DFT results

| Compound | Symmetry | System | Method | Remark | Result |
|---|---|---|---|---|---|
| OsPSb | Pmn2<sub>1</sub> | - | B1WC | - | theoretical direct gap E<sub>g</sub>,dir 1.778 eV |
| Pd<sub>2</sub>V | Cmcm | on the lattice of VCu2 | PBEsol | - | average DOS within approximately ±0.2 eV of the Fermi level 0.881 states/eV per atom |
| Sr6SnPbNF | F-43m | - | PBEsol | without LO-TO splitting | top zone-centre optical mode 374 cm^-1 |
| TiAg<sub>2</sub>CdS<sub>4</sub> | I-4 | - | r2SCAN+D3(BJ)-ATM | - | minimum optical phonon frequency ω<sub>min</sub> at the Γ point (imaginary modes negative) 28.49 cm^-1; mean electronic dielectric constant ε<sub>∞</sub> 7.274; orientationally averaged refractive index in the long-wavelength limit 2.697 |
| PbSn<sub>3</sub>Rh<sub>2</sub> | Fmm2 | - | BEEF-vdW | - | enthalpy of formation -0.3 eV atom⁻¹ |
| IrPSe | Pmn2<sub>1</sub> | - | HSE06 | - | theoretical direct gap E<sub>g</sub>,dir 2.225 eV |
| NiLaCa<sub>2</sub>Sr | P4/mmm | -1.5% biaxial strain in the (100) plane | HSE06 | - | minimum optical phonon frequency ω<sub>min</sub> at the Γ point (imaginary modes negative) 54.21 cm^-1 |
| AgCuGa2Se4 | I-42m | - | BEEF-vdW | without LO-TO splitting | top zone-centre optical mode 240 cm^-1 |
| Cu<sub>2</sub>Ag<sub>2</sub>LaMg | P-3m1 | on the lattice of MgLaAg2Zn2 | PET-MAD-S 1.6 (machine-learned potential) | without LO-TO splitting | top zone-centre optical mode 197 cm^-1 |
| ordered GaP<sub>0.75</sub>Sb<sub>0.25</sub> | P-43m | - | HSE06 | - | theoretical direct gap E<sub>g</sub>,dir 1.104 eV |
| ordered Sn<sub>0.25</sub>Si<sub>0.25</sub>Ge<sub>0.5</sub> | P-4m2 | -0.75% biaxial strain in the (001) plane | SCAN | - | energy relative to the unstrained structure 1.125 meV/atom; average in-plane stress (σ<sub>xx</sub> + σ<sub>yy</sub>)/2 (tensile > 0) -0.959 GPa |
| Si<sub>4</sub>GeC<sub>3</sub> | P-43m | - | r²SCAN | - | volume 13 A^3/atom |
| VRuPtAu | Pmmm | - | PBEsol | - | average DOS within approximately ±0.2 eV of the Fermi level 0.992 states/eV per atom; mean magnitude of the group velocity on the Fermi surface 2.726 10⁵ m/s; spin polarization near the Fermi level 48.01 %; Hill shear modulus 120.8 GPa; Young's modulus E in the Hill approximation 313.1 GPa; highest spin magnetic moment among all atomic sites 0.849 μB |
| IrMo<sub>2</sub>Ti | F-43m | - | PBEsol | - | average DOS within approximately ±0.2 eV of the Fermi level 0.811 states/eV per atom; mean magnitude of the group velocity on the Fermi surface 3.339 10⁵ m/s; Hill shear modulus 106.2 GPa; Young's modulus E in the Hill approximation 281.0 GPa; c<sub>11</sub> 412.0 GPa; c<sub>12</sub> 190.8 GPa |
| Sn<sub>2</sub>CuZnP<sub>3</sub>Sb | P1 | - | PET-OMAD-S (machine-learned potential) | - | enthalpy of formation 0.0 eV atom⁻¹ |
| CaZrBi2 | C2/m | - | LDA | - | average DOS within approximately ±0.4 eV of the Fermi level 0.362 states/eV per atom |